HSE06 predicts that amorphous In-Al-Zn-O (In:Al:Zn = 1:1:1) (remark: a learned potential made the glass; not checked against measurements; this method's gaps are too narrow, to judge by measurements on In-Ga-Zn oxides; larger cells give narrower gaps) has a calculated gap with band-tail states included of 2.82 eV.